Simulation summary

Q: What does PET-OMAD-S (machine-learned potential) give for the In-Zn-Bi compound InZnBi (Cm, monoclinic)?
A: The average volume per atom is 24.7 Å³ per atom.

Q: What does r²SCAN give for Cd2Pt6Si (C2/m)?
A: The average volume per atom is 16.9 Å³ per atom.